DFT results

| compound | space group | case | functional | remark | result | lab value |
|---|---|---|---|---|---|---|
| Dy4SiSe3 | I4/mmm | - | GGA-PBEsol | doubtful: the run may have ended in a false, metastable or unconverged electronic or spin state | DOS within ~0.2 eV of E_F 3.901 states/eV per atom; spin polarization ratio near the Fermi energy -95.43 %; maximum site-projected spin moment 4.653 μB | - |
| RuCaBa2Se6 | I4/m | - | GGA-PBEsol | - | volume per atom 26.8 Å3/atom | - |
| WSiC2 | R3m | +1.6% axial strain along [1-100] at fixed cross-section | GGA-PBEsol | - | DOS within ~0.2 eV of E_F 0.408 states/eV per atom; average v_F 3.424 10⁵ m/s; strain-induced change in total energy 3.682 meV atom⁻¹; uniaxial stress (+ tensile, − compressive) 6.511 GPa | - |
| FeMoV2 | Fm-3m | - | GGA-PBEsol | - | bulk elastic modulus 249 GPa | - |
| Y2O3 | Pbca | - | DD-RSH-CAM | - | calculated band-gap energy 7.45 eV | Y2O3 (cubic, Ia-3): band gap 5.6 eV |
| Sn2GeSe6 | - | sheet, strained -1% along both in-plane axes | GGA-PBEsol | - | ionisation energy 5.67 eV | - |
| Pt2Ge3 | P63/mmc | - | AM05 | - | formation enthalpy -0.40 eV per atom | - |
| SnBi2Cu2O4SeS | Cmcm | - | r2SCAN+rVV10 | doubtful: it includes the strain energy of another functional's geometry | formation enthalpy -1.06 eV per atom | - |